First-principles data

Crystal; Space group; Case; Theory; Remark; Result; experimental value
Mg2TiO4; Imma; at 16 GPa; HSE; -; "a-axis length 5.714 Å; lattice parameter b 11.74 Å; c-axis lattice parameter 8.159 Å; crystallographic density Dx 3.894 g/cc; mean distance to the closest neighbouring atom 1.861 Å; d_min(Mg–first shell) 1.990 Å"; Mg2TiO4 (spinel, Fd-3m) at ambient pressure: density 3.53 g/cm³ (X-ray density)
C14H18Br2At2N2; P-1, no. 2; -; r²SCAN; doubtful; electron band mass 4.02 m0; -
VZr2NbO8; Cmm2, no. 35; -; r²SCAN; -; E_form -3.26 eV/atom; -
VCo; Pm-3m; +1.5% uniaxial strain along [111]; v2-sregTM; -; "DOS near EF (about ±0.2 eV) 0.669 states/eV per atom; average vF 3.002 10⁵ m/s; spin polarization near the Fermi level 65.10 %; maximum local spin moment 1.336 μB"; -
TiAu4; I4/m, no. 87; ε_biax = -1% in the (001) plane; HSEsol; -; volume 16.3 Å³ per atom; -
Na2RbAsF6; Fm-3m; -; LAK; -; volume 19.7 Å³ per atom; -
Au2CdGeSe3Te; Cm, no. 8; -; r²SCAN; -; volume 27.2 Å³ per atom; -
BaLiBi; P63/mmc; +1.8% shear strain between [0001] and [1-100]; GLLB-SC; doubtful; electron band mass 0.35 m0; -